Calculated properties

bare Ru(0001) versus amorphous Si3N4 with 4.3 F and 4.3 NH per nm², initial uptake of tricarbonyl(trimethylenemethane)ruthenium after the inhibitor (dimethylamino)trimethylsilane (100 Pa; a full layer wherever it stays), gas-phase precursor at a pressure of 10 Pa | transition-state theory on rev-vdW-DF2//r2SCAN+rVV10 (no better than guessing on published processes) (remark: this method missed its lab check on sticking probabilities; first steps on ideal surfaces, not a film's selectivity; one patch of a glass that a learned potential made; the slab has a lower form; this approach missed its lab check on selectivity; uptake on Ru(0001) is rough; uptake on fluorinated Si3N4 may be too low) | log10 of the uptake rate on Ru(0001) over that on fluorinated Si3N4 (150 °C) -3.0